Within HISS, V2Rh (C2/m) is found to have a DOS near E<sub>F</sub> (about ±0.4 eV) of 0.531 states/eV per atom.